DFT results

Co1 Li2 Mn3 O8 (R-3m, rhombohedral) (+2% uniaxial strain along [11-20]) was studied in MACE-MPA-0 (machine-learned potential), where its total energy per atom referenced to zero strain equals 0.845 meV/atom and its axial stress under uniaxial loading (tensile positive) equals 1.831 GPa.

Mn1 O2 Zn1 (P3m1, trigonal) (+1.6% uniaxial strain along [1-100]) was studied in MACE-MPA-0 (machine-learned potential) (remark: not the ground state), where its total energy per atom referenced to zero strain equals 0.894 meV/atom and its axial stress under uniaxial loading (tensile positive) equals 1.361 GPa.